DFT results

At the r2SCAN+D3(BJ) level, an isolated sheet of PtOF2 in Pca2_1 (2 layers thick) shows an electron effective mass of 1.85 m_e.
At the HSE06+D3(BJ) level, a Sb-for-Sn substitution in ZrSnS2Se2 in P-3m1 (sublattice concentration 1/4) (remark: doubtful) shows a net spin moment of the cell of 0.500 μB and a largest spin moment on one atom of 0.096 μB.
According to rev-vdW-DF2, SrRuPF(100) surface in P4/nmm (10.0 Å thin film) has a work function of 3.77 eV.
At the r2SCAN+D3(BJ) level, a Ti-for-Al substitution in ZnAl2Se4 (zinc aluminum selenide) in I4_1/amd (sublattice concentration 1/8) shows a net spin moment of the cell of 1 μB and a largest spin moment on one atom of 0.851 μB.
According to r²SCAN, a (001) slab of Pt2Cu intermetallic in Cmcm (5.8 Å thin film) has a surface energy of 2.13 J/m2.
According to SevenNet-0 (machine-learned potential), the (010) surface of Ga3NPAs in Imm2 (5.5 Å film) has a surface energy of 0.52 J/m2.
According to r2SCAN+D3(BJ), a (010) slab of MgHg2Te3 (magnesium mercury telluride) in Cc (13.7 Å thin film) has an ionization potential of 5.31 eV.
According to RS-DDH+SOC, SbTeBr in C2/m has a calculated widest gap near the Fermi level of 1.016 eV and a calculated gap between filled and empty levels of 1.016 eV.
At the SCAN+rVV10 level, a (010) slab of YScInN3 (yttrium scandium indium nitride) in Pmmn (11.8 Å thin film) shows an electron affinity of 2.49 eV.
At the GGA-PBEsol level, Hf4O (hafnium oxide) in Pm-3m shows a density of states within about 0.4 eV of the Fermi level of 0.737 states/eV per atom.
At the optB88-vdW level, a Bi-for-Sn substitution in NbMoSn4 intermetallic in I4/mcm (sublattice concentration 1/16) shows a density of states within about 0.4 eV of the Fermi level of 0.603 states/eV per atom.
According to r²SCAN, Sn2Si3C4Ge(010) surface in Imm2 (6.9 Å thin film) has a surface energy of 1.32 J/m2.